Calculated properties

cubic Li₂GaBi (space group #225) by r2SCAN+rVV10 -> density 6.16 g/cm³, energy above competing phases 85 meV/atom, cohesive energy 2.55 eV/atom, states at Fermi level 0.00 per eV per atom
orthorhombic NaSrBiF₆ (space group #44) by DFT-r2SCAN -> density 5.31 g/cm³, energy above competing phases 27 meV/atom, cohesive energy 4.40 eV/atom
tetragonal LaCo₂B₂N (space group #139) by DFT-r2SCAN -> density 7.34 g/cm³, energy above competing phases 73 meV/atom, cohesive energy 5.78 eV/atom, states at Fermi level 0.19 per eV per atom
Ni2CdIn2 (space group P-3m1) by DFT-r2SCAN -> density 8.73 g/cm³, energy above competing phases 45 meV/atom, cohesive energy 3.17 eV/atom, states at Fermi level 0.43 per eV per atom
hexagonal ordered LaMg₁.₅Cd₀.₅ (space group #194) by DFT-r2SCAN -> density 4.69 g/cm³, energy above competing phases 16 meV/atom, cohesive energy 2.56 eV/atom, states at Fermi level 0.86 per eV per atom
tetragonal Li₇Lu₂Ir₃ (space group #123) by DFT-PBEsol -> density 7.70 g/cm³, states at Fermi level 0.35 per eV per atom
tetragonal LaMgSiB₃ (space group #123) by DFT-r2SCAN -> density 4.19 g/cm³, energy above competing phases 31 meV/atom, cohesive energy 5.37 eV/atom, states at Fermi level 0.14 per eV per atom
LiCaMgSiN3 (space group C2/m) by DFT-r2SCAN -> density 2.90 g/cm³, energy above competing phases 3 meV/atom, cohesive energy 4.69 eV/atom
orthorhombic TaNiPt₂ (space group #59) by r2SCAN+rVV10 -> density 18.24 g/cm³, energy above competing phases -71 meV/atom, cohesive energy 7.08 eV/atom, states at Fermi level 0.47 per eV per atom
hexagonal Hf₃CuAu₂Al₃ (space group #189) by DFT-r2SCAN -> density 11.36 g/cm³, energy above competing phases 10 meV/atom, cohesive energy 5.09 eV/atom, states at Fermi level 0.33 per eV per atom
orthorhombic RbLaTi₂O₆ (space group #38) by DFT-r2SCAN -> density 5.62 g/cm³, energy above competing phases 10 meV/atom, cohesive energy 6.41 eV/atom
cubic La₄Ga₃ (space group #220) by DFT-r2SCAN -> density 6.13 g/cm³, energy above competing phases 78 meV/atom, cohesive energy 4.00 eV/atom, states at Fermi level 0.86 per eV per atom
LiBaCl3 (space group Ama2) by DFT-r2SCAN -> density 3.25 g/cm³, cohesive energy 4.07 eV/atom
TaGeAs (space group P4/nmm) by DFT-r2SCAN -> density 10.74 g/cm³, energy above competing phases 33 meV/atom, cohesive energy 5.29 eV/atom, states at Fermi level 0.26 per eV per atom
tetragonal Hf₂Pd₂GaBi (space group #115) by DFT-r2SCAN -> density 11.34 g/cm³, energy above competing phases 35 meV/atom, cohesive energy 4.93 eV/atom
NaZnNb3O9 (space group Cc) by DFT-r2SCAN -> density 4.98 g/cm³, energy above competing phases 37 meV/atom, cohesive energy 6.03 eV/atom
hexagonal Sr₂AgPI₂ (space group #194) by r2SCAN+rVV10 -> density 4.77 g/cm³, cohesive energy 3.64 eV/atom
cubic titanium disulfide by DFT-r2SCAN -> density 3.15 g/cm³, energy above competing phases 17 meV/atom, cohesive energy 5.01 eV/atom [lab value: TiS2 (CdI2 type, P-3m1): cohesive energy 326.2 kcal/mol; TiS2 (P-3m1): density 3.22 g/cm³ (approximate)]
monoclinic Y₂O₂(O₂) (space group #12) by r2SCAN+rVV10 -> density 4.91 g/cm³, energy above competing phases 196 meV/atom, cohesive energy 6.45 eV/atom
orthorhombic BaTi₂O₅ (barium dititanate) (space group #65) by DFT-r2SCAN -> density 5.42 g/cm³, cohesive energy 6.50 eV/atom [lab value: BaTi2O5 (monoclinic, C2): density 5.2 g/cm³ (single crystal)]
tetragonal Ca₄CdO₅ (space group #87) by DFT-r2SCAN -> density 4.32 g/cm³, energy above competing phases 0 meV/atom, cohesive energy 5.19 eV/atom
monoclinic Na₂V₃O₆F₅ (space group #9) by DFT-r2SCAN -> density 3.34 g/cm³, energy above competing phases 46 meV/atom, cohesive energy 5.09 eV/atom
triclinic KTaSiS₅ (space group #1) by r2SCAN+rVV10 -> density 3.63 g/cm³, energy above competing phases -8 meV/atom, cohesive energy 4.81 eV/atom
hexagonal CaPd₅ (space group #191) by r2SCAN+rVV10 -> density 8.97 g/cm³, energy above competing phases 21 meV/atom, cohesive energy 4.42 eV/atom, states at Fermi level 0.87 per eV per atom